Calculated properties

We ran PBE0-D3(BJ) on the gas-phase reaction WF4(OH)2 → WF4(OH) + OH (remark: not checked against measurements) and found that its BDE_298 is 364.5 kJ mol⁻¹ and its ΔrS(298 K, 1 bar) is 158 J/(mol K).
We ran ωB97M-V//ωB97X-D3(BJ) on the breakup of the free negative ion MoFCl⁻ into MoF⁻ and Cl fragments (remark: not checked against measurements; a ground state's spin is unsure) and found that its dissociation energy D_0 is 5.06 eV.
When Si-site Sn in CoSi$_{2}$ (space group No. 225) (rich limits set by the pure elements or spontaneous vacancies, ignoring other compounds) is calculated with DFT-r2SCAN (remark: not checked against measurements), the E$_{sol}$(Sn), Co-rich, μ_Sn = E$_{bulk}$(Sn) is 1.12 eV and the E$_{sol}$(Sn), Si-rich, μ_Sn = E$_{bulk}$(Sn) is 1.73 eV.
When Mg on Si's site next to N on O's site in alpha-quartz SiO2 (space group P3221) (charge 0, spin 1/2, about C1 symmetry, nucleus: Si with 3 O at 1.59 to 1.62 Å and 1 N at 1.79 Å, 1.79 Å from the atom with the most spin) is calculated with DD-PBE0 on HSE06 geometries, the spin density integrated over the atom's Voronoi cell is 0.010 electrons.
When the gas-phase ion-pair formation e⁻ + GeCl2(NCMe) → GeCl(NCMe)⁺ + Cl⁻ + e⁻ (NCMe: acetonitrile) is calculated with B2GP-PLYP-D3(BJ)//ωB97X-D3(BJ) (remark: not checked against measurements), the 0 K thermochemical threshold energy is 6.49 eV.
We ran HSE06 ΔSCF on r2SCAN+rVV10 geometries on a C atom (in C3H6O2; bonded to 2 O and C, and to Si of the surface) of reacted EtCOOH (inserted into a surface Si-Si bond) on Si(100)-(2×1):Cl with Cl–Si–Si–Cl dimers (coverage 0.85 per nm²) (remark: not checked against measurements; other products may be lower) and found that its core-level C 1s binding-energy shift (relative to C bonded to 2 O and C in gaseous EtCOOH) is -2.63 eV.
When an In atom (neighbours O at 2.06, 2.09, 2.15, 2.15 and 2.20 Å; nearest metal Zn at 2.97 Å; 5.11 Å from the defect) at an O vacancy holding one H (charge 0; as H on metal; the missing O was bonded to 1 In, 2 Ga and 1 Zn; nearest metals Ga at 1.7 Å, Ga at 1.9 Å, Zn at 1.9 Å, In at 2.6 Å and Ga at 3.2 Å) in amorphous indium gallium zinc oxide with an atomic ratio of In:Ga:Zn = 1:3:6 is calculated with HSE06 on r2SCAN geometries (remark: a learned potential made the glass; this form is never the stable one in HSE06), the l = 0 component of the spin population in the atom's PAW augmentation sphere is 0.002 electrons, the l = 1 projected spin population in the atom's PAW augmentation sphere is 0.002 electrons and the net spin of d character in the atom's projector augmented-wave sphere is 0.001 electrons.
When HBr adsorbed on bare rutile TiO2(110) (coverage 0.87 per nm², reacted: split into Br (on Ti) and H (on O), 1 Br-H bond opened) is calculated with r2SCAN+rVV10, the shortest bond length between an Br atom of the adsorbate and an Ti atom of the surface is 2.44 angstrom, the shortest bond length between an H atom of the adsorbate and an O atom of the surface is 0.97 angstrom and the shortest donor-H-to-acceptor distance in O-H···Br hydrogen bonds from the surface is 2.50 angstrom.
When a Zn atom (bonded to 4 O; 2.73 Å from the defect) at an O vacancy holding one H (charge +1; as H on metal; the missing O was bonded to 2 In and 2 Zn; nearest metals In at 2.1 Å, Zn at 2.2 Å, In at 2.5 Å, Zn at 2.7 Å and Zn at 2.7 Å) in amorphous oxide of In and Zn in the atomic ratio 1:3 is calculated with DFT-r2SCAN (remark: such values missed their lab check; a learned potential made the glass), the C_Q (e²qQ/h) of ⁶⁷Zn is 17.8 MHz and the asymmetry η$_{Q}$ of the quadrupole coupling tensor is 0.86.
When a Hf atom (bonded to 4 N, and to 2 O of the surface) of intact adsorbed Hf(NMe2)4 on bare amorphous InGaZnO4 (coverage 0.86 per nm²) is calculated with PBEsol ΔSCF on r2SCAN+rVV10 geometries (remark: its lab check passed, but had no case like this; one small patch, and a learned potential made the glass; partly dissociated, with a bond stretched by over 18%; its calibration, in a metal, may not carry over; less sure for a transition metal in a compound), the Hf 4f7/2 core-level binding energy (CLBE, from the surface's pre-adsorption vacuum level, aligned to one measured peak) is 21.91 eV.
When the reaction RuO4 → RuO3* + O* at a full inhibitor layer of (dimethylamino)trimethylsilane (bound by SiMe3(NMe2) → SiC5H14N* + ½ H2; 1.9 per nm²), less one molecule per cell, on pristine Ru(0001) (1.57 nm² cell, gas at 10 Pa) is calculated with transition-state theory on rev-vdW-DF2//r2SCAN+rVV10 (remark: not checked against measurements; an unconfirmed saddle; its electronic state is in doubt; with estimated vibrations), the log10 of the net turnover frequency in s⁻¹ at 150 °C, neglecting competing reactions is 4.3, the log10 of the net turnover frequency in s⁻¹ at 250 °C, neglecting competing reactions is 4.3 and the log10 of the net turnover frequency in s⁻¹ at 350 °C, neglecting competing reactions is 4.2.
When a threefold-coordinated Ge site (two Ge neighbors, one O neighbor) with F added to its dangling bond near the HfO$_{2}$/Ge(001) boundary (0.3 Å into the Ge from interface 2, the lower (001) face of Ge against HfO2) is calculated with DFT-HSE06 (remark: one site in one model; the site was built around H, so may be tight; a lower structure may be missing; not checked against measurements), the defect passivation energy with chemical potentials set by F$_{2}$ molecules (Fermi energy at Ge midgap, negative if exothermic) is -3.26 eV and the reaction energy for passivation by HF with release of 1/2 H$_{2}$ (E$_{F}$ at Ge mid-gap, negative = exothermic) is -0.35 eV.
We ran B2GP-PLYP-D3(BJ)//ωB97X-D3(BJ) on the gas-phase dissociative electron attachment e⁻ + MoO2Cl(OMe) → MoO2Cl⁻ + OCH3 (remark: not checked against measurements; a ground state's spin is unsure) and found that its 0 K thermochemical threshold energy is 2.07 eV.
When decomposition of adsorbed BH$_{2}$N(CH$_{3}$)$_{2}$ to adsorbed N(CH$_{3}$)$_{2}$ and adsorbed BH$_{2}$ on the Mo(321) surface is calculated with RPBE//rev-vdW-DF2 (remark: not checked against measurements), the reaction energy at infinite separation of the adsorbed species is -0.61 eV.
We ran transition-state theory on ωB97M-V//r2SCAN+rVV10 on HfCl4 adsorbed on a full inhibitor layer of butylphosphonic acid (bound by BuPO3H2 + OH* → PC4H10O3* + H2O; 4.7 per nm²) on amorphous Ta2O5 with 4.7 OH per nm² (1.27 nm² cell) (remark: not checked against measurements; one patch of a glass that a learned potential made; the slab has a lower form; with estimated vibrations) and found that its Arrhenius desorption activation energy of the intact molecule at 250 °C is 0.46 eV, its lg(k$_{des}$/s⁻¹), molecular desorption, T = 150 °C is 11.0, its lg(k$_{des}$/s⁻¹), molecular desorption, T = 250 °C is 12.1 and its lg(k$_{des}$/s⁻¹), molecular desorption, T = 350 °C is 12.8.
We ran detailed balance with unit sticking on optB88-vdW//rev-vdW-DF2 on CH$_{2}$NH on a NiSi(010) surface terminated by both Ni and Si atoms (indexed with b < a < c) (remark: the same calculation in rev-vdW-DF2 missed its lab check on binding energies) and found that its base-10 logarithm of the desorption rate constant in s⁻¹ at 200 °C is -7.0, its base-10 logarithm of the desorption rate constant in s⁻¹ at 300 °C is -2.7 and its base-10 logarithm of the desorption rate constant in s⁻¹ at 400 °C is 0.3.
We ran ωB97M-V without VV10//ωB97X-D3(BJ) on gaseous Pt(CO)2(PF3) (name: dicarbonyl(trifluorophosphine)platinum) and found that its permanent electric dipole moment is 0.59 D.
When a substitutional fluorine impurity (F_O) in an amorphous oxide of Ga and Zn in the atomic ratio 1:2 (at an O site originally bonded to Ga at 1.82 Å, Zn at 1.92 Å, Zn at 1.99 Å) is calculated with DFT-HSE06 (remark: a learned potential made the glass; not checked against measurements; one site in one model; includes a lasting rearrangement of the glass), the E$_{CBM}$ - E(+/−) is -0.62 eV.
When c-CH(SiH$_{3}$)CHCHCHCH adsorbed on TiSi(210) with Si termination (cell axes b < c < a) is calculated with optB88-vdW//rev-vdW-DF2 (remark: the same calculation in rev-vdW-DF2 missed its lab check), the binding energy to the surface (negative if bound) is -1.63 eV and the energy of formation from SiH$_{4}$(g), CH$_{4}$(g) and H$_{2}$(g) is 4.34 eV.
When an O atom (bonded to C, and to Al of the surface) of intact adsorbed acetylacetone (enol) on clean AlN(10$\bar{1}$0) (coverage 1.08 per nm²) is calculated with r2SCAN ΔSCF on r2SCAN+rVV10 geometries (remark: not checked against measurements; at best metastable, as a reacted form is lower), the O 1s binding energy shift relative to O bonded to C in gas-phase acetylacetone is -0.88 eV, the initial-state part of the O 1s shift (relative to O bonded to C in gaseous Hacac) is 0.11 eV and the final-state (screening) part of the O 1s shift (relative to O bonded to C in gaseous Hacac) is -0.99 eV.
We ran DFT-r2SCAN on an O atom (neighbours Ga at 1.83 Å (which has 4 O), In at 2.24 Å (6 O), In at 2.24 Å (6 O)) in amorphous indium gallium zinc oxide with an atomic ratio of In:Ga:Zn = 2:2:1 (defect-free, quenched sample 2) (remark: not checked against measurements; a learned potential made the glass) and found that its ΔE$_{B}$(O 1s, initial state) with respect to the pristine-film O average is 0.13 eV.
We ran HSE06+rVV10 on r2SCAN+rVV10 geometries on single In adatom on suspended graphene with a 555-777 divacancy (3 pentagons, 3 heptagons) (remark: not checked against measurements) and found that its through-sheet diffusion barrier from where the atom lands is 7.33 eV.
We ran DFT-r2SCAN on N-site C complexed with a vacancy on the N sublattice in beta-N$_{4}$Si$_{3}$ (charge 0, on the N site with 3 Si at 1.73 Å and the N site with 3 Si at 1.73 to 1.74 Å) and found that its Bader charge on a single Si atom at 1.4 Å from the defect centre is 2.80 e, its Bader charge on a single Si atom at 2.0 Å from the defect centre is 2.32 e, its mean Bader charge on 4 N atoms at 2.6 Å from the defect centre is -2.31 e, its mean Bader charge on 2 Si atoms at 2.7 Å from the defect centre is 3.03 e, its Bader charge on a single Si atom at 2.9 Å from the defect centre is 2.26 e and its mean Bader charge on 2 N atoms at 3.2 Å from the defect centre is -2.31 e.
We ran DFT (LDA) on a monolayer of GeS isostructural with SnS (at +1% biaxial strain, in a form with no polar shift, on the polar form's lattice) (remark: not checked against measurements) and found that its total energy minus that of the polar form is 101.10 meV per 4-atom cell.
When H$_{2}$ adsorbate on a fluorinated α-Al$_{2}$O$_{3}$(0001) slab, 15.3 bridging F atoms/nm² (coverage 0.73 per nm², intact) is calculated with rev-vdW-DF2//r2SCAN+rVV10 (remark: not checked against measurements), the ΔE$_{ads}$ (negative means binding) is -0.04 eV.
We ran DFT-r2SCAN on (11$\bar{2}$0) cleavage of NTa (space group No. 187) (WC-type structure, cut between atomic planes 1.47 Å apart, with Ta and N outermost on both sides) (remark: r2SCAN probably overstates the clean faces' magnetism) and found that its largest magnetic moment on any atom after rigid separation by 1.4 Å is 0.20 Bohr magnetons, its largest magnetic moment on any atom after rigid separation by 1.9 Å is 0.58 Bohr magnetons, its largest magnetic moment on any atom after rigid separation by 2.6 Å is 0.61 Bohr magnetons, its largest magnetic moment on any atom after rigid separation by 3.6 Å is 0.63 Bohr magnetons and its maximum local magnetic moment at large rigid separation is 0.66 Bohr magnetons.
We ran scalar-relativistic LDA on the F–Lu pair (neutral atoms, isolated) (lowest electronic state found, classical scattering by the repulsive part of the potential, by centre-of-mass energy) (remark: not checked against measurements) and found that its momentum-transfer cross section at 100 eV is 2.84 Å², its momentum-transfer cross section at 300 eV is 1.77 Å², its momentum-transfer cross section at 1000 eV is 0.945 Å² and its momentum-transfer cross section at 3000 eV is 0.467 Å².
We ran scalar-relativistic LDA on the Mg–Pt pair (neutral atoms, isolated) (lowest electronic state found, relative to the separate atoms) (remark: not checked against measurements; lacks spin-orbit coupling, which matters here) and found that its energy relative to the separated atoms at R = 0.9 Å is 169.9 eV, its energy relative to the separated atoms at R = 1 Å is 107.1 eV, its energy relative to the separated atoms at R = 1.1 Å is 67.55 eV, its energy relative to the separated atoms at R = 1.2 Å is 42.09 eV, its energy relative to the separated atoms at R = 1.3 Å is 25.86 eV and its energy relative to the separated atoms at R = 1.4 Å is 15.43 eV.
We ran LAK on r2SCAN geometries on an In atom (neighbours O at 2.08, 2.13, 2.14, 2.25, 2.27 and 2.33 Å; nearest metal Ga at 3.18 Å; 4.26 Å from the defect) at an O vacancy holding one H (charge 0; as H on metal; the missing O was bonded to 1 In and 2 Ga; nearest metals In at 1.8 Å, Ga at 1.9 Å, Ga at 2.4 Å, Zn at 2.8 Å and In at 3.0 Å) in amorphous indium gallium zinc oxide with an atomic ratio of In:Ga:Zn = 2:3:1 (remark: a learned potential made the glass; this form is never the stable one in HSE06) and found that its l = 0 component of the spin population in the atom's PAW augmentation sphere is 0.002 electrons, its l = 1 projected spin population in the atom's PAW augmentation sphere is 0.002 electrons and its net spin of d character in the atom's projector augmented-wave sphere is 0.001 electrons.
We ran DFT-r2SCAN on nitrogen on the oxygen site near the interface of a-HfO$_{2}$ on a-InGaZn$_{4}$O$_{7}$ (2.7 Å into the amorphous InGaZn4O7 from interface 1) (remark: one site in one model; the glass itself may hold the carrier; the same calculation in HSE06 missed its lab check) and found that its 0/-1 CTL referenced to the VBM of amorphous InGaZn$_{4}$O$_{7}$ is 1.17 eV.
When Lu-doped layered hexagonal Al$_{0.83}$Sc$_{0.17}$N (8.33% of cation sites, layers held flat) (stress-free, one quasi-random Al36Sc8Lu4N48 cell) is calculated with DFT-r2SCAN (remark: the same calculation in HSE06 missed its lab check), the calculated E$_{gap}$ (counting any defect levels) is 2.23 eV.
We ran DFT-r2SCAN on one Ir interstitial in FSG (SiOF) with 7% F (charge +2, Fermi level at mid-gap, mean over cells' lowest sites) (remark: not checked against measurements; the glass is a bond-switching model) and found that its formation energy in the Ir-rich limit (bulk Ir reference) is 7.92 eV and its formation energy with μ_Ir set to the energy of an isolated Ir atom is 0.82 eV.